Relaxed structures from a DFT study of these cases:
- C on O's site with added H near the interface of amorphous Al2O3 on bixbyite In2O3(001)
- C on O's site near the interface of amorphous Al2O3 on bixbyite In2O3(001)

They can include metastable forms and reference structures, such as a clean host or a free molecule. Learned potentials proposed many of the starting structures, and made any amorphous part.

A periodic cell (Al44CIn48O137, charge +3, net moment 1 μB), relaxed in r2SCAN:
230
Lattice="10.1571 0 0 0 10.1571 0 0 0 26.5713" pbc="T T T"
O 6.511 4.034 0.121
O 1.989 4.549 0.297
O 3.881 9.475 0.348
In 2.683 7.776 0.936
In 7.886 2.696 1.096
In 0.087 4.969 1.07
In 7.599 7.755 1.122
In 0.217 9.838 1.051
In 5.297 0.578 1.229
In 2.706 2.788 1.225
In 5.337 5.425 1.23
O 9.311 1.24 2.087
O 6.3 9.095 2.116
O 4.197 4.039 2.233
O 1.184 6.437 2.156
O 3.989 6.788 2.32
O 1.704 9.162 2.412
O 3.653 1.331 2.538
O 8.736 4.134 2.472
O 6.773 6.343 2.51
O 9.059 8.663 2.464
O 6.499 1.746 2.615
O 1.371 3.621 2.687
In 7.808 0.12 3.288
In 2.636 5.248 3.292
In 9.952 2.672 3.649
In 0.452 7.763 3.631
In 5.477 7.762 3.62
In 4.897 2.667 3.733
In 2.631 0.148 3.961
In 7.755 5.214 4.019
O 1.301 1.683 4.823
O 6.401 3.68 4.818
O 9.072 6.8 4.788
O 3.96 8.703 4.762
O 6.743 9.2 4.827
O 8.701 1.261 4.861
O 3.617 4.142 4.905
O 1.699 6.342 4.909
O 6.26 6.435 5.215
O 1.21 9.098 5.221
O 4.05 1.331 5.265
O 9.163 4.019 5.251
In 7.692 7.773 6.129
In 5.169 9.947 6.148
In 0.098 0.485 6.184
In 2.631 2.697 6.165
In 7.731 2.686 6.181
In 5.174 4.897 6.2
In 0.112 5.576 6.176
In 2.619 7.773 6.211
O 6.263 1.351 7.149
O 9.098 9.118 7.14
O 1.206 4.043 7.182
O 4.05 6.421 7.234
O 8.656 6.336 7.516
O 1.652 1.299 7.583
O 9.044 1.711 7.642
O 6.727 4.096 7.55
O 6.351 8.725 7.587
O 3.587 9.2 7.565
O 3.957 3.626 7.662
O 1.299 6.82 7.735
In 7.648 0.166 8.32
In 2.634 5.184 8.365
In 0.424 2.714 8.709
In 5.502 2.663 8.716
In 4.838 7.798 8.713
In 9.786 7.768 8.665
In 7.7 5.225 9.034
In 2.642 0.221 9.07
O 9.031 3.65 9.85
O 1.101 8.881 9.812
O 6.702 1.248 9.937
O 6.346 6.803 9.861
O 8.518 9.178 9.883
O 3.955 1.743 9.981
O 1.643 4.139 9.974
O 3.615 6.29 9.998
O 6.276 4.027 10.275
O 9.104 6.44 10.332
O 3.941 9.098 10.33
O 1.181 1.379 10.383
In 2.318 7.622 10.835
In 9.983 10.112 11.085
In 7.668 2.715 11.245
In 5.225 5.53 11.228
In 5.128 0.497 11.323
In 2.614 2.734 11.335
In 0.027 4.855 11.255
In 7.644 7.772 11.304
O 9.064 1.399 12.341
O 3.976 4.22 12.281
O 1.206 6.413 12.29
O 6.26 9.148 12.311
O 9.205 8.755 12.542
O 6.313 1.841 12.634
O 8.622 4.15 12.608
O 1.223 3.64 12.729
O 6.545 6.417 12.682
C 3.016 8.406 12.847
O 3.524 1.369 12.869
O 3.783 7.479 13.016
In 7.655 0.174 13.429
In 2.444 5.148 13.577
In 9.878 2.744 13.919
In 4.883 2.777 13.902
In 0.303 7.621 13.882
In 7.761 5.287 14.154
In 5.637 7.827 14.204
In 2.607 0.196 14.396
O 3.757 4.287 14.9
O 8.777 6.971 14.851
O 0.847 9.337 14.873
O 7.093 9.071 14.974
O 1.062 1.64 15.122
O 6.679 3.589 15.11
O 1.851 6.602 15.06
O 8.649 1.219 15.163
O 5.748 1.261 15.224
O 4.184 9.055 15.168
O 9.307 4.217 15.294
O 6.048 6.122 15.363
Al 7.202 2.013 15.811
Al 10.101 0.305 16.011
Al 8.088 8.119 16.015
Al 4.771 0.184 16.207
O 3.312 1.2 16.278
O 1.572 3.937 16.401
Al 6.126 4.73 16.388
Al 3.212 4.602 16.536
Al 1.863 2.13 16.744
Al 10.118 4.715 16.754
Al 1.736 7.022 16.796
O 9.287 9.07 16.878
O 4.763 3.924 17.191
O 0.105 6.431 17.221
O 7.58 4.839 17.444
O 7.168 7.601 17.39
O 0.632 1.081 17.531
O 7.306 2.037 17.556
O 2.964 5.99 17.596
O 5.628 9.878 17.625
O 1.557 8.427 17.881
O 9.791 3.859 18.339
O 2.501 2.852 18.412
Al 7.697 6.307 18.442
Al 9.943 8.154 18.366
Al 8.039 3.371 18.51
Al 5.919 8.26 18.61
Al 4.244 3.124 18.68
Al 6.563 0.785 18.755
O 4.19 7.935 18.919
Al 0.807 0.715 19.284
Al 2.66 8.703 19.273
O 5.043 1.726 19.403
Al 1.135 3.601 19.387
O 6.271 6.557 19.384
Al 3.415 6.195 19.456
O 8.99 6.97 19.47
O 6.891 9.384 19.621
O 9.82 9.528 19.591
O 2.514 0.252 19.693
O 6.923 3.881 19.735
O 4.326 4.538 19.695
O 7.786 1.471 19.997
O 0.384 2.19 20.194
O 1.909 4.927 20.209
O 2.135 7.34 20.244
Al 6.01 5.313 20.625
Al 8.311 9.816 20.679
Al 4.001 0.973 20.811
Al 6.566 2.554 20.966
O 4.346 6.288 21.198
Al 8.639 6.789 21.286
O 3.166 2.465 21.501
Al 3.784 4.216 21.477
Al 9.36 2.271 21.613
Al 1.706 6.179 21.629
O 7.381 5.673 21.731
O 5.616 1.21 21.75
O 5.522 3.943 21.822
O 7.963 8.372 21.811
O 3.779 9.506 21.766
O 9.237 0.533 22.005
O 10.113 6.115 22.013
O 7.843 2.947 22.118
Al 4.044 7.731 22.208
O 0.225 3.409 22.515
O 2.557 4.679 22.669
Al 1.896 2.866 22.841
O 2.442 7.365 22.836
O 1.535 0.988 22.942
Al 7.003 4.222 23.12
Al 2.97 0 23.206
Al 0.055 0.073 23.413
Al 10.01 4.963 23.424
Al 6.997 8.294 23.355
Al 5.779 1.175 23.505
O 5.27 7.746 23.49
O 0.147 8.566 23.949
O 6.953 10.018 23.982
O 4.146 0.925 24.12
O 6.214 2.728 24.17
O 8.484 4.666 24.185
O 6.167 5.394 24.166
O 7.995 7.365 24.44
Al 1.789 7.704 24.527
O 1.712 3.172 24.617
O 0.907 5.887 24.566
O 2.523 9.354 24.651
O 9.531 1.065 24.773
Al 4.877 6.366 24.889
Al 2.375 4.899 25.189
O 4.156 4.596 25.329
Al 7.527 5.79 25.274
Al 7.968 0.359 25.378
O 3.172 6.813 25.432
Al 9.486 7.771 25.399
Al 0.503 2.265 25.569
Al 5.305 3.267 25.579
Al 3.248 0.478 25.751
O 6.054 6.742 26.289
O 0.91 8.078 26.325
O 8.646 9.151 26.306
O 4.243 2.013 26.431
O 1.615 1.176 26.526
O 6.965 1.173 26.509
O 9.622 3.228 26.56
O 8.822 6.342 26.552

A periodic cell (Al44CIn48O137, charge +4), relaxed in r2SCAN:
230
Lattice="10.1571 0 0 0 10.1571 0 0 0 26.5713" pbc="T T T"
O 6.563 4.077 0.055
O 2.024 4.542 0.308
O 3.912 9.479 0.324
In 2.709 7.785 0.928
In 0.243 9.848 1.043
In 7.915 2.716 1.087
In 0.118 4.976 1.071
In 7.629 7.765 1.122
In 5.322 0.586 1.22
In 2.741 2.786 1.222
In 5.372 5.439 1.235
O 9.343 1.259 2.073
O 1.221 6.453 2.134
O 6.334 9.112 2.112
O 4.237 4.045 2.217
O 4.025 6.805 2.323
O 9.093 8.68 2.449
O 1.742 9.183 2.394
O 3.691 1.344 2.528
O 8.765 4.15 2.462
O 6.806 6.358 2.504
O 6.53 1.765 2.599
O 1.407 3.633 2.682
In 7.844 0.141 3.284
In 2.671 5.263 3.285
In 9.987 2.694 3.647
In 0.493 7.784 3.614
In 5.521 7.785 3.627
In 4.935 2.686 3.731
In 2.666 0.178 3.952
In 7.801 5.247 4.014
O 1.348 1.722 4.833
O 6.439 3.711 4.804
O 9.111 6.838 4.778
O 4.011 8.75 4.757
O 6.794 9.228 4.837
O 8.742 1.29 4.85
O 3.657 4.16 4.901
O 1.739 6.375 4.884
O 9.203 4.057 5.241
O 6.319 6.469 5.214
O 1.254 9.137 5.191
O 4.088 1.361 5.267
In 7.752 7.803 6.148
In 0.154 0.521 6.174
In 2.676 2.725 6.184
In 7.766 2.727 6.162
In 5.213 4.932 6.177
In 0.146 5.625 6.165
In 2.664 7.822 6.175
In 5.215 9.985 6.155
O 6.303 1.398 7.154
O 1.248 4.092 7.171
O 4.092 6.466 7.172
O 9.193 9.146 7.151
O 6.766 4.149 7.54
O 8.729 6.396 7.538
O 1.689 1.326 7.629
O 9.09 1.763 7.605
O 6.399 8.775 7.596
O 3.623 9.235 7.592
O 3.979 3.672 7.687
O 1.346 6.897 7.67
In 7.737 0.201 8.268
In 2.663 5.287 8.326
In 5.551 2.744 8.705
In 0.43 2.781 8.685
In 4.864 7.8 8.686
In 9.932 7.819 8.712
In 7.733 5.28 9.031
In 2.646 0.201 9.123
O 6.377 6.835 9.827
O 6.834 1.339 9.878
O 9.062 3.715 9.856
O 1.631 4.275 9.927
O 3.633 6.34 9.943
O 8.638 9.252 9.853
O 3.998 1.768 10.061
O 1.271 8.825 10.085
O 6.275 4.085 10.303
O 9.174 6.497 10.309
O 1.235 1.46 10.406
O 4.033 9.145 10.374
In 10.051 0.009 11.12
In 5.36 0.475 11.104
In 2.62 2.945 11.183
In 2.66 7.685 11.223
In 7.717 7.799 11.21
In 7.69 2.796 11.273
In 0.076 4.964 11.279
In 5.187 5.602 11.271
O 6.314 9.132 12.205
O 9.07 1.455 12.357
O 4.052 4.031 12.351
O 1.193 6.559 12.42
O 9.148 8.844 12.54
O 6.196 1.807 12.612
O 8.699 4.181 12.584
O 6.735 6.4 12.562
O 1.326 3.767 12.725
O 3.93 6.82 12.732
C 2.506 9.99 12.963
O 2.926 0.873 13.14
In 7.655 0.161 13.396
In 2.589 5.359 13.667
In 9.978 2.823 13.906
In 0.204 7.748 13.881
In 5.532 7.716 13.869
In 4.892 2.944 13.958
In 7.779 5.339 14.077
O 0.682 9.558 14.821
O 8.717 7.051 14.851
O 6.862 9.098 14.919
O 6.6 3.654 15.048
O 4.216 8.88 14.998
O 8.522 1.253 15.115
O 3.422 4.055 15.073
O 5.567 1.371 15.219
O 9.131 4.174 15.246
O 6.037 6.156 15.229
O 1.803 6.978 15.223
O 0.914 1.883 15.416
Al 7.096 2.079 15.73
In 2.361 8.936 15.858
Al 9.937 0.462 16.017
Al 7.931 8.191 15.963
Al 4.909 10.142 16.024
Al 6.153 4.853 16.34
O 3.248 0.58 16.521
O 1.249 4.752 16.492
Al 1.966 1.732 16.816
Al 3.024 4.372 16.822
Al 9.647 4.745 16.802
O 9.133 9.171 16.849
Al 1.454 6.475 16.959
O 4.858 4.029 17.188
O 7.656 4.819 17.396
O 9.814 6.507 17.354
O 7.142 7.56 17.369
O 7.167 2.03 17.467
O 5.726 9.786 17.514
O 0.647 0.868 17.625
O 3.01 5.944 17.703
O 1.502 8.239 17.797
O 2.413 3.022 17.965
O 9.665 3.731 18.335
Al 9.798 8.189 18.3
Al 7.795 6.308 18.409
Al 8.009 3.122 18.601
Al 5.93 8.214 18.584
Al 6.539 0.725 18.667
Al 5.02 3.343 18.762
O 4.194 7.975 18.873
Al 1.104 3.592 19.204
Al 2.632 8.645 19.225
O 5.036 1.662 19.343
O 6.287 6.48 19.311
Al 0.78 0.652 19.376
O 6.623 3.777 19.544
Al 3.423 6.186 19.456
O 8.922 7.055 19.567
O 6.887 9.399 19.626
O 9.791 9.481 19.617
O 2.494 0.195 19.66
O 4.198 4.499 19.747
O 7.808 1.609 19.807
O 1.745 4.921 20.093
O 0.455 2.192 20.173
O 2.148 7.314 20.234
Al 5.947 5.431 20.695
Al 8.311 9.694 20.707
Al 4.015 0.913 20.75
Al 6.565 2.517 20.965
O 4.419 6.386 21.143
Al 8.645 6.772 21.332
O 3.188 2.347 21.525
Al 3.796 4.04 21.463
Al 9.42 2.284 21.591
Al 1.681 6.113 21.578
O 5.668 1.166 21.716
O 7.393 5.621 21.686
O 5.536 3.929 21.793
O 3.775 9.506 21.756
O 7.931 8.338 21.861
O 9.2 0.54 21.955
O 7.885 3 21.989
O 10.107 6.089 22.041
Al 4.026 7.742 22.215
O 0.227 3.389 22.548
O 2.556 4.629 22.537
Al 1.891 2.839 22.838
O 2.435 7.304 22.812
O 1.494 0.974 22.917
Al 7.032 4.214 23.106
Al 2.958 0.028 23.177
Al 0.023 0.063 23.397
Al 6.975 8.278 23.411
Al 5.781 1.153 23.49
Al 10.025 4.945 23.452
O 5.252 7.743 23.503
O 0.141 8.56 23.927
O 6.951 10.01 23.996
O 4.139 0.952 24.087
O 6.246 2.718 24.116
O 6.184 5.395 24.129
O 8.489 4.64 24.181
O 8 7.336 24.452
Al 1.802 7.692 24.508
O 1.744 3.174 24.604
O 0.936 5.86 24.567
O 2.55 9.343 24.611
O 9.528 1.075 24.748
Al 4.885 6.353 24.875
Al 2.398 4.903 25.217
O 4.171 4.58 25.267
Al 7.522 5.749 25.302
Al 7.976 0.371 25.382
O 3.182 6.799 25.43
Al 9.492 7.769 25.398
Al 5.338 3.267 25.546
Al 0.524 2.265 25.555
Al 3.267 0.475 25.73
O 6.059 6.735 26.274
O 0.928 8.082 26.298
O 8.656 9.159 26.296
O 4.275 2.019 26.409
O 1.638 1.172 26.498
O 6.977 1.21 26.492
O 9.653 3.24 26.543
O 8.839 6.338 26.554

A periodic cell (Al44CIn48O137, charge +4), relaxed in r2SCAN:
230
Lattice="10.1571 0 0 0 10.1571 0 0 0 26.5713" pbc="T T T"
O 6.546 4.076 0.103
O 2.003 4.574 0.306
O 3.904 9.491 0.339
In 2.702 7.798 0.945
In 7.905 2.723 1.098
In 0.1 4.996 1.065
In 7.617 7.78 1.129
In 0.236 9.86 1.053
In 5.317 0.591 1.23
In 2.725 2.807 1.223
In 5.358 5.451 1.232
O 9.331 1.264 2.086
O 1.208 6.462 2.141
O 6.323 9.117 2.131
O 4.226 4.052 2.216
O 4.018 6.809 2.328
O 1.729 9.184 2.409
O 3.68 1.35 2.532
O 8.766 4.156 2.472
O 6.801 6.36 2.513
O 9.084 8.683 2.46
O 6.529 1.761 2.611
O 1.399 3.637 2.686
In 7.837 0.138 3.292
In 2.665 5.263 3.275
In 9.988 2.687 3.647
In 0.478 7.78 3.62
In 5.523 7.772 3.634
In 4.928 2.687 3.721
In 2.665 0.17 3.954
In 7.794 5.238 4.021
O 1.34 1.699 4.825
O 6.44 3.695 4.8
O 9.107 6.829 4.805
O 4.008 8.735 4.752
O 8.748 1.263 4.867
O 3.651 4.152 4.887
O 1.728 6.355 4.878
O 6.807 9.206 4.853
O 9.201 4.036 5.248
O 6.321 6.456 5.232
O 1.24 9.112 5.207
O 4.097 1.348 5.263
In 5.225 9.969 6.141
In 0.144 0.489 6.187
In 2.679 2.709 6.158
In 7.77 2.692 6.16
In 5.21 4.909 6.171
In 0.153 5.598 6.162
In 2.659 7.785 6.161
In 7.753 7.785 6.175
O 6.325 1.355 7.149
O 1.25 4.062 7.167
O 4.079 6.436 7.164
O 9.193 9.12 7.244
O 6.778 4.105 7.516
O 3.626 9.203 7.545
O 1.696 1.288 7.579
O 9.085 1.726 7.643
O 3.995 3.662 7.647
O 8.741 6.361 7.564
O 6.404 8.752 7.617
O 1.344 6.847 7.676
In 7.723 0.165 8.329
In 2.664 5.23 8.339
In 0.475 2.739 8.666
In 5.547 2.686 8.672
In 9.938 7.748 8.746
In 4.832 7.786 8.656
In 7.755 5.206 9.005
In 2.669 0.16 9.055
O 6.362 6.783 9.747
O 6.784 1.252 9.914
O 4.004 1.708 9.877
O 9.108 3.664 9.861
O 3.595 6.342 9.919
O 1.691 4.161 9.961
O 1.273 8.768 10.044
O 8.637 9.176 10.005
O 6.337 4.043 10.244
O 1.224 1.398 10.316
O 9.151 6.448 10.389
O 4.027 9.1 10.356
In 10.11 0.004 11.084
In 5.196 5.575 11.144
In 5.191 0.497 11.214
In 2.673 2.71 11.232
In 7.726 2.717 11.193
In 2.623 7.678 11.209
In 7.597 7.726 11.16
In 0.115 4.858 11.277
O 4.142 4.036 12.124
O 6.392 9.152 12.212
O 9.037 1.274 12.416
O 1.191 6.323 12.52
O 6.649 6.391 12.539
O 6.333 1.867 12.568
O 8.668 4.075 12.62
O 3.598 1.309 12.725
O 1.334 3.57 12.715
O 3.939 6.905 12.653
O 0.027 8.888 12.81
In 2.82 5.199 13.338
In 7.433 0.314 13.517
C 0.928 9.13 13.672
In 4.873 2.742 13.78
In 9.949 2.728 13.858
In 5.433 7.759 13.921
In 7.608 5.261 14.03
In 2.597 0.288 14.24
In 0.322 6.45 14.501
O 8.556 7.013 14.683
O 3.68 4.056 14.799
O 0.899 8.524 14.795
O 6.89 9.049 14.896
O 4.091 9.086 14.911
O 5.704 1.258 15.148
O 6.68 3.633 15.112
O 9.53 4.449 15.11
O 8.529 1.342 15.242
O 0.906 1.386 15.183
O 5.887 6.117 15.244
O 2.286 6.222 15.385
Al 7.055 2.08 15.851
Al 7.958 8.143 15.901
Al 4.738 0.093 16.08
Al 9.827 0.542 16.236
O 3.259 1.099 16.226
Al 3.092 4.738 16.336
O 1.553 3.781 16.424
Al 6.05 4.795 16.358
Al 1.897 2.05 16.836
Al 10.148 4.605 16.773
O 9.22 9.115 16.772
O 0.125 6.372 16.934
Al 1.803 6.972 16.984
O 4.661 4.009 17.13
O 7.145 7.614 17.338
O 7.553 4.842 17.392
O 5.587 9.871 17.538
O 7.219 2.064 17.569
O 0.541 1.151 17.651
O 2.881 5.86 17.787
O 1.45 8.404 17.957
O 9.749 3.859 18.352
Al 7.664 6.317 18.396
Al 9.827 8.31 18.373
O 2.456 2.781 18.493
Al 7.983 3.376 18.534
Al 4.186 3.191 18.64
Al 5.862 8.266 18.571
Al 6.445 0.802 18.742
O 4.122 7.961 18.863
O 6.234 6.573 19.328
Al 2.614 8.707 19.34
Al 0.759 0.772 19.407
O 4.955 1.743 19.354
Al 1.126 3.615 19.432
O 8.991 7.006 19.378
Al 3.388 6.176 19.526
O 6.809 9.406 19.592
O 9.713 9.618 19.593
O 2.44 0.253 19.738
O 6.882 3.93 19.729
O 4.304 4.533 19.74
O 7.698 1.497 19.96
O 0.335 2.254 20.27
O 1.877 4.929 20.273
O 2.13 7.342 20.304
Al 5.988 5.365 20.629
Al 8.206 9.898 20.694
Al 3.988 1.007 20.815
Al 6.565 2.605 20.973
O 4.373 6.343 21.191
Al 8.638 6.839 21.266
O 3.16 2.473 21.539
Al 3.795 4.196 21.513
O 5.615 1.248 21.733
Al 9.384 2.326 21.723
O 7.379 5.728 21.691
Al 1.702 6.188 21.691
O 5.533 3.98 21.84
O 7.934 8.416 21.783
O 3.769 9.534 21.758
O 9.199 0.576 22.015
O 10.095 6.154 22.02
O 7.848 3.003 22.107
Al 4.046 7.764 22.226
O 0.241 3.459 22.601
O 2.59 4.7 22.704
O 1.51 1.008 22.927
Al 1.911 2.891 22.891
O 2.452 7.385 22.865
Al 6.986 4.253 23.137
Al 2.954 0.029 23.203
Al 0.039 0.088 23.416
Al 6.993 8.322 23.36
Al 5.772 1.203 23.5
Al 9.982 5.021 23.455
O 5.268 7.793 23.502
O 0.145 8.584 23.944
O 6.957 10.053 23.973
O 4.138 0.957 24.104
O 6.209 2.76 24.161
O 8.46 4.695 24.195
O 6.159 5.446 24.151
O 7.999 7.391 24.432
O 0.918 5.901 24.57
Al 1.793 7.735 24.554
O 1.768 3.166 24.657
O 2.519 9.389 24.653
O 9.535 1.095 24.77
Al 4.877 6.402 24.904
Al 2.396 4.918 25.203
Al 7.512 5.82 25.29
Al 7.969 0.391 25.379
O 4.178 4.628 25.358
O 3.177 6.84 25.445
Al 9.482 7.803 25.404
Al 0.521 2.279 25.583
Al 5.321 3.288 25.594
Al 3.26 0.502 25.754
O 6.065 6.775 26.292
O 0.916 8.1 26.319
O 8.647 9.184 26.306
O 4.258 2.029 26.428
O 1.625 1.187 26.539
O 6.966 1.215 26.5
O 8.828 6.373 26.548
O 9.636 3.257 26.552

A periodic cell (Al44CIn48O137, charge +4), relaxed in r2SCAN:
230
Lattice="10.1571 0 0 0 10.1571 0 0 0 26.5713" pbc="T T T"
O 6.556 4.077 0.09
O 2.018 4.563 0.296
O 3.917 9.489 0.329
In 2.714 7.797 0.928
In 0.247 9.86 1.041
In 7.919 2.725 1.089
In 0.118 4.993 1.062
In 7.63 7.782 1.119
In 5.327 0.597 1.221
In 2.74 2.807 1.215
In 5.374 5.452 1.236
O 9.348 1.27 2.076
O 1.224 6.464 2.135
O 6.337 9.125 2.117
O 4.234 4.06 2.219
O 4.028 6.818 2.323
O 9.096 8.692 2.449
O 1.746 9.193 2.394
O 3.694 1.36 2.526
O 8.774 4.163 2.461
O 6.811 6.372 2.505
O 6.535 1.775 2.604
O 1.413 3.647 2.68
In 7.849 0.153 3.28
In 2.675 5.276 3.28
In 9.995 2.706 3.64
In 0.498 7.796 3.609
In 5.527 7.795 3.624
In 4.939 2.699 3.723
In 2.673 0.19 3.945
In 7.808 5.258 4.008
O 8.75 1.299 4.848
O 1.355 1.733 4.827
O 6.445 3.722 4.799
O 9.12 6.848 4.777
O 4.019 8.761 4.753
O 6.804 9.239 4.838
O 3.664 4.174 4.901
O 1.747 6.386 4.882
O 9.209 4.066 5.239
O 6.328 6.48 5.214
O 1.262 9.147 5.188
O 4.096 1.373 5.264
In 7.763 7.813 6.141
In 5.225 9.997 6.146
In 0.161 0.529 6.163
In 2.685 2.737 6.174
In 7.774 2.734 6.152
In 5.223 4.941 6.169
In 0.156 5.633 6.157
In 2.671 7.833 6.167
O 6.315 1.404 7.149
O 9.205 9.153 7.149
O 1.258 4.101 7.162
O 4.104 6.475 7.167
O 6.778 4.159 7.533
O 8.739 6.404 7.536
O 1.699 1.337 7.618
O 9.099 1.771 7.599
O 6.411 8.782 7.592
O 3.635 9.242 7.58
O 3.988 3.681 7.686
O 1.356 6.906 7.67
In 7.752 0.205 8.262
In 2.675 5.298 8.316
In 0.441 2.787 8.669
In 5.567 2.754 8.694
In 4.881 7.805 8.672
In 9.936 7.823 8.709
In 7.747 5.286 9.023
In 2.658 0.21 9.101
O 6.396 6.85 9.834
O 6.853 1.349 9.864
O 9.08 3.717 9.853
O 1.639 4.284 9.909
O 3.654 6.344 9.941
O 8.642 9.248 9.857
O 4.021 1.763 10.042
O 1.282 8.833 10.068
O 6.305 4.097 10.295
O 9.18 6.496 10.313
O 4.051 9.155 10.347
O 1.246 1.458 10.397
In 5.389 0.466 11.08
In 2.639 2.944 11.14
In 10.063 10.155 11.117
In 2.684 7.712 11.19
In 7.727 7.793 11.237
In 7.712 2.797 11.257
In 0.082 4.961 11.265
In 5.231 5.631 11.261
O 6.315 9.135 12.206
O 9.071 1.442 12.341
O 4.085 4.04 12.277
O 1.22 6.57 12.391
O 9.173 8.816 12.541
O 6.226 1.81 12.585
O 8.705 4.182 12.601
O 6.745 6.398 12.62
O 1.353 3.773 12.692
O 3.965 6.885 12.715
C 2.541 10.008 12.908
O 2.968 0.882 13.105
In 7.672 0.135 13.393
In 2.643 5.375 13.525
In 9.977 2.822 13.861
In 4.992 2.975 13.883
In 0.213 7.679 13.887
In 5.519 7.709 13.958
In 7.799 5.327 14.144
O 0.613 9.487 14.805
O 3.639 4.259 14.934
O 8.756 7.011 14.907
O 6.911 9.04 14.89
O 8.484 1.205 15.123
O 6.667 3.627 15.082
O 4.202 8.949 15.096
O 5.563 1.389 15.2
O 0.873 1.752 15.259
O 9.254 4.213 15.256
O 6.03 6.115 15.311
O 1.87 6.945 15.255
Al 7.095 2.033 15.773
In 2.317 9.13 15.829
Al 9.91 0.449 16.002
Al 7.946 8.166 15.976
Al 4.782 0.138 16.099
Al 6.144 4.767 16.397
O 3.15 0.842 16.471
O 1.463 4.029 16.465
Al 3.168 4.489 16.616
Al 1.795 2.069 16.751
Al 9.909 4.614 16.805
O 9.172 9.117 16.865
Al 1.582 6.707 16.994
O 4.791 3.903 17.186
O 10.086 6.33 17.321
O 7.624 4.788 17.436
O 7.16 7.561 17.392
O 7.218 2.022 17.503
O 5.661 9.84 17.523
O 0.573 1.028 17.585
O 2.961 5.887 17.684
O 1.53 8.348 17.8
O 2.529 2.874 18.328
Al 9.788 8.193 18.342
O 9.729 3.734 18.382
Al 7.698 6.258 18.444
Al 7.996 3.212 18.603
Al 5.908 8.237 18.581
Al 6.516 0.765 18.695
Al 4.279 3.111 18.686
O 4.163 7.948 18.862
Al 0.77 0.699 19.333
O 6.231 6.524 19.34
Al 2.643 8.68 19.284
O 5.002 1.661 19.367
Al 1.127 3.581 19.364
Al 3.421 6.167 19.491
O 8.931 7.003 19.495
O 6.858 9.401 19.605
O 9.78 9.513 19.597
O 2.47 0.218 19.683
O 6.834 3.882 19.709
O 4.292 4.5 19.733
O 7.777 1.549 19.875
O 0.423 2.182 20.237
O 1.858 4.916 20.188
O 2.106 7.313 20.209
Al 5.992 5.323 20.631
Al 8.275 9.801 20.685
Al 4.022 0.946 20.808
Al 6.574 2.571 20.968
O 4.36 6.321 21.172
Al 8.63 6.798 21.307
O 3.185 2.426 21.509
Al 3.804 4.154 21.499
Al 1.695 6.155 21.624
O 5.656 1.204 21.728
Al 9.404 2.29 21.655
O 7.374 5.673 21.713
O 5.533 3.943 21.842
O 7.937 8.379 21.816
O 3.78 9.503 21.751
O 9.208 0.545 21.984
O 10.105 6.116 22.02
O 7.871 2.973 22.079
Al 4.051 7.732 22.222
O 0.243 3.421 22.555
O 2.57 4.667 22.638
O 2.44 7.357 22.815
O 1.518 0.985 22.919
Al 1.909 2.86 22.855
Al 7.017 4.234 23.122
Al 2.963 0.011 23.19
Al 0.042 0.072 23.401
Al 10.014 4.977 23.444
Al 6.994 8.301 23.379
Al 5.79 1.181 23.498
O 5.271 7.755 23.497
O 0.153 8.569 23.932
O 6.959 10.028 23.987
O 4.145 0.947 24.087
O 6.238 2.735 24.153
O 8.489 4.669 24.188
O 6.182 5.41 24.157
O 8.008 7.365 24.439
Al 1.801 7.709 24.523
O 1.756 3.168 24.622
O 0.933 5.884 24.56
O 2.543 9.358 24.635
O 9.541 1.083 24.754
Al 4.891 6.373 24.893
Al 2.401 4.907 25.195
O 4.178 4.604 25.314
Al 7.532 5.786 25.293
Al 7.981 0.382 25.377
O 3.187 6.819 25.422
Al 9.496 7.787 25.397
Al 0.527 2.272 25.564
Al 5.337 3.284 25.571
Al 3.271 0.49 25.738
O 6.069 6.761 26.285
O 0.93 8.089 26.306
O 8.663 9.173 26.296
O 4.272 2.026 26.413
O 1.639 1.181 26.514
O 6.986 1.21 26.501
O 9.653 3.251 26.545
O 8.842 6.359 26.549
